Simulation summary

- hexagonal ZnS(10-10)/tetragonal RbN3(100): r2SCAN+rVV10 work of separation per unit area 0.476 J m-2, smallest cross-interface atomic separation 2.03 Å, dipole-induced potential shift at the interface 1.25 eV
- orthorhombic TlF3(101)/cubic SrO(100): r2SCAN+rVV10 work of separation per unit area 1.36 J m-2, smallest cross-interface atomic separation 2.15 Å, dipole-induced potential shift at the interface 2.98 eV
- trigonal SnSe2(0001)/cubic BaTe(100): r2SCAN+rVV10 work of separation per unit area 0.342 J m-2, smallest cross-interface atomic separation 3.44 Å, dipole-induced potential shift at the interface 0.902 eV
- Pm-3m ScRh3(100) on Fm-3m VN(100): r2SCAN+rVV10 work of separation per unit area 2.85 J m-2, smallest cross-interface atomic separation 2.09 Å, contact potential difference 0.698 eV
- Fm-3m Cu(111) on Pnma CsPbBr3(010): r2SCAN+rVV10 (remark: this method failed a lab check: work of separation) work of separation per unit area 0.782 J m-2
- CoAl(110) bonded to AlF3(10−10): r2SCAN+rVV10 (remark: this method failed a lab check: a work of adhesion's change between two substrates) interface separation energy 0.160 J m-2, work of adhesion (limited to the metal's work of cohesion) 0.164 J m-2, contact angle 160 degrees
- tetragonal CuGaS2(110)/orthorhombic Ca2Ge(011): r2SCAN+rVV10 work of separation per unit area 1.37 J m-2, smallest cross-interface atomic separation 2.39 Å, dipole-induced potential shift at the interface 1.86 eV
- hexagonal MgB2(10-11)/orthorhombic Zn2SnO4(100) [spinel (110)]: r2SCAN+rVV10 (remark: this method failed a lab check: work of separation) work of separation per unit area 2.80 J m-2
- hexagonal MgB2(10-11)/bcc V(110), lattice match 2: r2SCAN+rVV10 work of separation per unit area 4.51 J m-2, smallest cross-interface atomic separation 2.19 Å, contact potential difference -1.38 eV
- MoSi2-type TaNi2(110)/cubic HoTl(111): r2SCAN+rVV10 work of separation per unit area 2.76 J m-2, smallest cross-interface atomic separation 2.44 Å, contact potential difference 1.91 eV
- cubic SrPd2(100)/rock-salt ThP(100): r2SCAN+rVV10 work of separation per unit area 2.00 J m-2, smallest cross-interface atomic separation 2.42 Å, contact potential difference 0.981 eV
- hexagonal V2AlC(0001)/hexagonal MoN(11-20): r2SCAN+rVV10 work of separation per unit area 5.18 J m-2, smallest cross-interface atomic separation 2.15 Å, contact potential difference 0.845 eV
- cubic Lu2Ti2O7(110)/cubic InP(110): r2SCAN+rVV10 work of separation per unit area 0.429 J m-2, smallest cross-interface atomic separation 1.64 Å, dipole-induced potential shift at the interface -0.746 eV
- cubic SrS(100)/P-AuBr(001): r2SCAN+rVV10 work of separation per unit area 0.262 J m-2, smallest cross-interface atomic separation 3.52 Å, dipole-induced potential shift at the interface -0.0901 eV
- fcc Pt(110)/cubic ZnSe(110): r2SCAN+rVV10 (remark: this method failed a lab check: work of separation) work of separation per unit area 2.09 J m-2
- monoclinic HgCdO2(100)/hexagonal ZnO(10-10): r2SCAN+rVV10 work of separation per unit area 0.936 J m-2, smallest cross-interface atomic separation 2.04 Å, dipole-induced potential shift at the interface -0.266 eV